- platinum adatom on graphene, no reaction with the surface: PBEsol (remark: the same calculation in r2SCAN+rVV10 missed its lab check; the program warned about an electronic state) adatom adsorption energy vs. free atom, sign chosen so that positive means bound 2.11 eV
- SiO2(101) (α-cristobalite, 4.9 NH2/nm²), band of the rock of NH2 bonded to Si (mixed with the motion of the slab's own bonds; 3 modes per cell) at the reacting site before the step N-H* + Hf(NEtMe)4 → N-Hf(NEtMe)3* + HNEtMe, 1.6 nm² per periodic cell: PBEsol (remark: not checked against measurements; one of several forms of this termination) IR band intensity per simulation cell (electric field along the surface normal) 2.6 km/mol
- fluorinated monoclinic HfO2(-111), with 18.3 F per nm², one impact of a neutral 15 eV Ar atom, incident along the normal, aimed at a point 0.1 Å from the highest Hf atom, on a line that passes 0.54 Å from F 1.8 Å above the top and 0.10 Å from Hf at the top, slab at 0 K, depths below the host's highest atom, negative above it: r2SCAN molecular dynamics (remark: the total energy wasn't well conserved; one trajectory, not a mean) kinetic energy (KE) of the bombarding particle after 64.2 fs 1.50 eV, kinetic energy (KE) of the bombarding particle after 92.9 fs 1.12 eV, kinetic energy (KE) of the bombarding particle after 119.9 fs 1.40 eV, kinetic energy (KE) of the bombarding particle after 140.9 fs 1.89 eV, kinetic energy (KE) of the bombarding particle after 182.9 fs 2.04 eV, kinetic energy (KE) of the bombarding particle after 203.9 fs 2.04 eV
- gas-phase ion-pair formation e⁻ + MoCp(CO)3 → MoCp(CO)2⁻ + CO⁺ + e⁻: r2SCAN-D4//ωB97X-D3(BJ) (remark: not checked against measurements) 0 K thermochemical threshold energy 14.48 eV
- cubic yttrium oxide, N substitutional on O next to a Hf substitutional on Y, q = +1, point group C1: HSE06 at r2SCAN's lattice nitrogen–hafnium bond distance in the defect center 2.136 Å
- third intermediate in the aqueous cleavage of the Si-N bond of Si(OH)F2-NHSiH3 (a cluster model of silicon nitride) by F⁻, 3 further explicit waters, etchant at 1 mol/L, associative path; at this point: adduct: B3LYP-D4/C-PCM internuclear distance of the scissile Si–N bond to the leaving group 2.032 Å
- O vacancy near an interface of the HfO2/SiO2/Si(001) stack, 1.1 Å into the amorphous HfO2 from interface 2, the first interface of SiO2 with HfO2, total charge +1, reaction: H in the O vacancy → the vacancy + H on a nearby anion: HISS + transition-state theory with a kT/h prefactor (remark: one path at one site in one model; the products have a lower arrangement; not checked against measurements) decadic logarithm of the ZPVE-corrected rate constant of the reverse reaction in s⁻¹ at 125 °C 7.0, decadic logarithm of the ZPVE-corrected rate constant of the reverse reaction in s⁻¹ at 400 °C 9.6
- hydrogenated a-SiCN containing 39 atom % H (Si36N22C28H54 supercell), one Ne atom, most favorable site in one cell, center to nearest glass atom 2.41 Å before insertion, shortest contact after insertion 2.54 Å for Ne–H: PBE0-D3(BJ) on r2SCAN+rVV10 geometries (remark: not checked against measurements; the glass is a bond-switching model) E(host + dissolved gas) − E(host) − E(free gas) -0.06 eV
- Mn replacing Al at the (112)[1-10] STGB in θ-CuAl2, on an Al site at a distance of 1.8 Å from the grain boundary plane, 1 solute atom per 0.83 nm² of boundary: r2SCAN (remark: not checked against measurements) E_seg vs. substitutional solute in bulk CuAl2 (E_seg < 0: segregation favored) -0.17 eV
- aqueous cleavage of the In-O bond of In(OH)2(H2O)-OZn(OH)(H2O)2 (a cluster model of an oxide of In, Ga, Zn or Sn, such as IGZO or ITO) by HF with H3O⁺, with 3 extra explicit solvent waters and 1 molar etchant (already assembled), an alternative to the lowest-lying pathway found, new ligand first attaches to the metal center: ωB97M-V/SMD//B3LYP-D4 (remark: this method missed its lab check; the metal has fewer neighbors than in many solids, so may react far more easily than its film; the metal may hold too few waters; ωB97M-V's barriers on metals are below measured ones; forms with a further bridge, which can be much lower, were left out) ΔG‡ at 25 °C (maximum rise in G from the reactants or any prior minimum) 47.5 kJ mol⁻¹
- amorphous form of InGaZnO4, O atom (bonded to 2 In, 1 Ga and 1 Zn at 1.88 to 2.41 Å), non-defective cell, melt-quench realization 6: HSE06 on r2SCAN geometries (remark: such values missed their lab check; a learned potential made the glass) ¹⁷O QCC (C_Q) 3.52 MHz
- hydroxylated tetragonal SrTiO3(001), SrO-ended, with 3.3 OH that bridge two Sr and 3.3 lattice OH per nm², etch step HCl(g) → Cl (on 2 Sr) + H (on 1 OH) (HCl splitting its H-Cl bond, starting over Sr and O), 1.21 nm² slab cell: r2SCAN+rVV10 (remark: not checked against measurements; the surface is metastable, as it has a lower form) energy of reaction, separated reactants to product -1.73 eV, net energy change ΔE from infinitely separated reactants to the lowest-energy product structure found for the same dissociation (whether or not bonded as in the equation) -2.18 eV
- loss of neutral OH from IrF2(OH)⁻ to form IrF2⁻ in the gas phase: ωB97M-V//ωB97X-D3(BJ) (remark: not checked against measurements) D(0 K) 2.59 eV
- gaseous OsH3⁻, triplet, anion of: osmium trihydride: r2SCAN-D4//ωB97X-D3(BJ) (remark: a ground state's spin is unsure) ΔE(triplet → singlet) excluding zero-point energy -0.03 eV, ΔE_elec (quintet − triplet) 0.31 eV
- the gas-phase ion-pair formation e⁻ + B(SiCl3)Cl2 → B(SiCl3)Cl⁺ + Cl⁻ + e⁻: PBE0-D3(BJ)//ωB97X-D3(BJ) (remark: not checked against measurements) 0 K thermochemical threshold energy 8.88 eV
- AbA BcB CaC AbA homostructure of 4 MoS2 monolayers, atomic planes listed from the bottom, A/B/C for anions and a/b/c for cations: HSE06 on r2SCAN+rVV10 geometries (remark: not checked against measurements) share of the CBM partial charge density in layer 1 from the bottom 100 %, share of the CBM partial charge density in layer 2 from the bottom 0.00 %, share of the CBM partial charge density in layer 3 from the bottom 0.00 %, share of the CBM partial charge density in layer 4 from the bottom 0.00 %
- the gas-phase reaction Co(EtCp)2 + H2O → Co(EtCp)(OH) + EtCpH: PBE0-D3(BJ) (remark: not checked against measurements; a ground state's spin is unsure) enthalpy change of the reaction at 298 K 96.4 kJ mol⁻¹, reaction entropy change at 298 K, 1 bar 76 J/(mol K)
- uncovered (0001) face of ruthenium, band of the antisymmetric Si-C stretch of CH3 bonded to Ru and Si (one mode per cell) at the reacting site before the step Cl* + SiMe3* → SiMe3Cl (earlier: SiMe3Cl dissociates at its bond to Cl), 1.0 nm² per periodic cell: PBEsol (remark: such values missed their lab check in r2SCAN+rVV10) harmonic frequency 611 1/cm
- near-interface dangling-bond defect on a Si atom bonded to three C atoms, in SiO2 on the polar (0001)/(000-1) surfaces of 4H-SiC, 0.8 Å into the 4H-SiC from interface 1, the Si face, (0001), of 4H-SiC against SiO2, total charge 0, reaction: Si• + H2O → Si-OH + H: HSE06 (remark: one path at one site in one model; the released atom ends up bonded, not free; not checked against measurements) activation barrier in the forward direction 1.23 eV, reverse barrier 2.65 eV, energy of the final state relative to the initial state -1.42 eV
- amorphous InGaO_x (In/Ga = 1/2), Ga atom (bonded to 5 O; 2.69 Å from the defect) at interstitial H (charge -1; as H on metal; nearest metals In at 1.9 Å, In at 1.9 Å, Ga at 2.7 Å, Ga at 2.8 Å and Ga at 3.3 Å): HSE06 on r2SCAN geometries (remark: such values missed their lab check; a learned potential made the glass; usually not the lowest form at this charge; the sign means little, as η is near 1) quadrupole interaction constant C_Q of the ⁷¹Ga nucleus -16.8 MHz
- TiN (100), bare, reaction [C2H3O2]* + MoCl5 → Cl* + [C2H3O2]MoCl4* at a full inhibitor layer of acetic acid (bound by AcOH → C2H3O2* + ½ H2; 5.6 per nm²), in-plane cell area 1.78 nm²: r2SCAN+rVV10 (remark: not checked against measurements; from a constrained structure, not a true saddle; the adsorbed precursor is ionized, so this holds only at about one per cell) surface reaction barrier starting from the adsorbed state 0.73 eV
- Y5Al3C4 (P4/mbm), structure optimized with r2SCAN: HSE06 ρ₀λ product along a (constant mean free path approximation) 37.1 ×10⁻¹⁶ Ω m², c-axis ρ₀λ figure of merit in the constant-mean-free-path approximation 26.3 ×10⁻¹⁶ Ω m², ρ×λ figure of merit (constant mean free path, from the isotropic average of the conductivity tensor) 32.6 ×10⁻¹⁶ Ω m²
- rutile TiO2 with 2 Sc for Ti and 2 Ta for Ti in 8 formula units, lowest arrangement found, stress-free, space group Ima2, the ideal rutile cell's axes a ≤ b: PBEsol (remark: not checked against measurements) lattice parameter a 4.672 Å, b lattice parameter 4.672 Å, unit-cell edge length c 3.046 Å, volume per f.u. 33.24 Å³, largest absolute difference between a cell angle and 90° 0.8 degrees
- NiAs-type IrSn (P63/mmc), r2SCAN structure: HSE06 ρ₀λ product along a (constant mean free path approximation) 9.97 ×10⁻¹⁶ Ω m², c-axis ρ₀λ figure of merit in the constant-mean-free-path approximation 15.8 ×10⁻¹⁶ Ω m², ρ×λ figure of merit (constant mean free path, from the isotropic average of the conductivity tensor) 11.4 ×10⁻¹⁶ Ω m²